compound	space group	theory	mass that the first step gives off as Zn [%]
hexagonal Zn4PtSr	P-6m2, No. 187	r2SCAN	36.0